| formula | symmetry | functional | elastic Debye temperature [K] |
|---|---|---|---|
| CaPb2SnTe2S2 | P2/m | MACE-MPA-0 (machine-learned potential) | 200.0 |
| monoclinic ordered Ga2Se0.5S1.5Te | Cm | DFT (r2SCAN) | 241.2 |
| monoclinic Sn4Ni2Pd | C2/m | DFT (PBEsol) | 293.8 |
| MgHg2Te3 | Cc | DFT (PBEsol) | 145.1 |
| orthorhombic Mo3W2V3 | Immm | DFT (PBEsol) | 409.1 |
| orthorhombic FeNbP | Pnma | DFT (r2SCAN) | 621.5 |
| monoclinic Sr2BaTe3 | C2/c | DFT (r2SCAN) | 199.3 |
| monoclinic AuNiY | P2_1/c | DFT (PBEsol) | 236.3 |